DFT results

clean Si-Co-Si trilayer-terminated CoSi2(111), O atom (bonded to H and C, and to Si of the surface) of intact adsorbed CF3COOH, surface concentration Γ = 0.91 nm⁻² by RPBE ΔSCF on r2SCAN+rVV10 geometries (remark: its lab check passed, but had no case like this; at best metastable, as a reacted form is lower) -> Fermi-referenced O 1s XPS binding energy calibrated to a single measured peak 533.56 eV
amorphous SiO2 with 4.1 OH groups/nm², O atom (in a molecule with no bond to the surface; bonded to C and Si; one of 2 alike) of intact adsorbed (3-aminopropyl)triethoxysilane, surface concentration Γ = 0.69 nm⁻² by r2SCAN ΔSCF on r2SCAN+rVV10 geometries (remark: its lab check passed, but had no case like this; one small patch, and a learned potential made the glass; the surface is metastable, as it has a lower form) -> O 1s binding energy (referenced to the vacuum level of the adsorbate-free surface, calibrated to one measured line) 537.73 eV, O 1s BE shift from the substrate signal -0.48 eV, O 1s CLS in the initial-state approximation, relative to the substrate peak -0.33 eV, final-state contribution to the O 1s core-level shift relative to the substrate peak -0.15 eV
amorphous HfO2 with 6.7 OH groups/nm², O atom (bonded to H and C; donating an H bond to O) of intact adsorbed acetylacetone (enol), surface concentration Γ = 0.84 nm⁻² by HSE06 ΔSCF on r2SCAN+rVV10 geometries (remark: its lab check passed, but had no case like this; one small patch, and a learned potential made the glass) -> O 1s binding energy (referenced to the vacuum level of the adsorbate-free surface, calibrated to one measured line) 538.58 eV, O 1s BE shift from the substrate signal 4.23 eV
model 2 of an amorphous HfO2 film on amorphous SiO2, mean line of the regular O atoms inside the amorphous HfO2 in a stack by r2SCAN ΔSCF on HSE06 geometries (remark: one small model of the interface) -> energy of the O 1s core level below the valence band maximum (VBM) of amorphous HfO2, calibrated to a single measured line 528.26 eV